| compound | system | functional | remark | ¹⁷O quadrupole coupling constant (C_Q) [MHz] |
|---|---|---|---|---|
| amorphous InGaZnO4 | O atom (bonded to 1 In, 1 Ga and 1 Zn; 3.42 Å from the defect) at an O vacancy (charge +2; the missing O was bonded to 2 In and 2 Zn; nearest metals Zn at 2.1 Å, In at 2.3 Å, In at 2.4 Å, Zn at 2.6 Å and Ga at 3.2 Å) | HSE06 on r2SCAN geometries | such values missed their lab check; a learned potential made the glass | 5.34 |